Calculated properties

Within PET-MAD-S 1.6 (machine-learned potential), a neutral Hg-on-Zn antisite (next to 3 S and 1 Se) in HgZn2SSe2 in P3m1 (24-atom cell, from the pure elements) is found to have a formation energy E_f of 1.28 eV.
Within MS-B86bl, a neutral Al-on-Nb antisite (5-fold site) in ScAlNb2O8 in Cm (36-atom cell, from the pure elements) (remark: doubtful: it includes the strain energy of another functional's geometry) is found to have a formation energy E_f of 4.34 eV.
A neutral nitrogen interstitial (N_i) in C2Ti3V in P6_3/mmc (48-atom cell, from the pure elements) was studied in MACE-MPA-0 (machine-learned potential) (remark: doubtful: the cells may differ in a second way, such as a distortion that only some of them made, so their differences needn't come from the stated change), where its formation energy E_f equals -3.73 eV.
Within r²SCAN, a neutral ruthenium vacancy (VRu) in AlLa2Ru2 in Immm (35-atom cell, from the pure elements) is found to have a formation energy E_f of 0.81 eV.
A neutral Ag vacancy (next to 6 Ag, 1 Al and 7 Mg) in Mg3Ag4Al in R-3m (32-atom cell, from the pure elements) was studied in r²SCAN+D3(BJ) (remark: doubtful: it includes the strain energy of another functional's geometry), where its formation energy E_f equals 0.87 eV.
A neutral carbon vacancy (VC) (site 2 of 5) in C5Mo2Si2Ti in P3m1 (40-atom cell, from the pure elements) was studied in PET-OMAD-S (machine-learned potential), where its formation energy E_f equals 0.67 eV.
A neutral Mo vacancy (next to 6 Al and 6 Pt) in NbMo2Pt4Al4 in Cm (33-atom cell, from the pure elements) was studied in vdW-DF3-opt1 (remark: doubtful: it includes the strain energy of another functional's geometry), where its formation energy E_f equals 0.49 eV.
Within GGA-PBEsol, a neutral sulfur vacancy (VS) in AgAl2LiS4 in I-42m (40-atom cell, from the pure elements) is found to have a formation energy E_f of 3.07 eV.
Within r²SCAN+D4, a neutral oxygen vacancy (VO) in Cd2OS in P3m1 (36-atom cell, from the pure elements) is found to have a formation energy E_f of 2.80 eV.
A neutral zirconium vacancy (VZr) in Hf2Se10SnZr2 in P-3m1 (45-atom cell, from the pure elements) was studied in r²SCAN-L (remark: doubtful: it includes the strain energy of another functional's geometry), where its formation energy E_f equals 7.58 eV.
A neutral In vacancy (site 2 of 7) in In7P5Sb2 in R3m (42-atom cell, from the pure elements) was studied in N12 (remark: doubtful: it includes the strain energy of another functional's geometry), where its formation energy E_f equals 3.94 eV.
Neutral antisite niobium on the chromium sublattice (NbCr) in CrNb2 in I4/mmm (27-atom cell, Cr-rich) was studied in MACE-MPA-0 (machine-learned potential), where its formation energy E_f equals 0.00 eV.